r²SCAN gives Ga substituting for Sn in Sn2Ge5Si5 (P-4m2) (1 in 4) an energy of substitution of -0.14 eV.
HSE06 gives neutral antisite Sb on the Au sublattice (SbAu) (next to 1 Ga, 4 Sb and 1 Sn) in tetragonal SnGaAu4Sb2 (I4/mmm) (32-atom simulation cell) an electronic DOS in a window of about ±0.4 eV centered on the Fermi energy of 0.364 states/eV per atom.
r²SCAN predicts that VW5N6 (P-6m2) has an a of 2.838 Å and a c-axis lattice parameter of 17.07 Å.
r²SCAN gives a S-on-Sb substitution (SSb) (site 2 of 2) in trigonal Ga2PSb (P3m1) (1-in-8 replacement) an a of 4.072 Å, a c-axis lattice parameter of 13.40 Å, a mean dopant-site bond length (CN = 4) of 2.505 Å and an atomic volume change ΔΩ/Ω_0 of -1.464 %.
PBEsol predicts that a (11-20)-oriented rhombohedral barium cerium oxide surface (R-3c) (film thickness 12.5 Å) has an electron affinity (EA) of 2.94 eV.
PBEsol predicts that a (010)-oriented monoclinic VNbO5 surface (P21/m) (film thickness 9.2 Å) has a surface formation energy of 0.71 J/m2.
r²SCAN gives a Zr-on-Nb substitution (ZrNb) (next to 8 Nb) in cubic Mo7Nb9 (Pm-3m) (1-in-18 replacement) an energy of substitution of 0.58 eV.
HISS gives rhombohedral LaMg8Ca3 (R3m) an electronic DOS in a window of about ±0.4 eV centered on the Fermi energy of 0.570 states/eV per atom.
WC gives a Gd-on-Cd substitution (GdCd) in B1 cadmium monosulfide (1-in-16 replacement) (remark: doubtful) a net spin magnetic moment per cell of 6.819 Bohr magnetons and a highest spin moment of any atom of 6.891 Bohr magnetons.
PBEsol gives a (110)-oriented zircon-type holmium(III) phosphate surface (film thickness 7.3 Å) an electron affinity (EA) of 6.01 eV.
HSE06 gives Hg substituting for In in Ca2Au3InAl4 (P-4m2) (1 in 4) an energy of substitution of 0.05 eV.
GAM gives a neutral N vacancy (VN) in rhombohedral Ti2GeN (R-3m) (28-atom host supercell, chemical potentials taken from the elemental phases) (remark: doubtful: it includes the strain energy of another functional's geometry) a formation energy E_f of 2.35 eV.